DFT results

crystal	symmetry	functional	compression modulus [GPa]
Ni3 Ru1 Si4 Ti4	Pm, no. 6	MACE-MPA-0 (machine-learned potential)	166
CrFeB4	P-6m2	PET-OMat-S (machine-learned potential)	262
Mg2 P2 Sr1	P-3m1, no. 164	r2SCAN	59
Al3 Ga1 Mg2 O8	Cm, no. 8	MACE-MPA-0 (machine-learned potential)	171
Au1 Cd1 Ga4	Pmn2_1, no. 31	PET-OMat-S (machine-learned potential)	47
NiAl2	I4/mmm	PBEsol	134
GaInSb2	P3m1	PET-OMAD-S (machine-learned potential)	44
In1 N4 Sc1 Y2	R3m, no. 160	PBEsol	181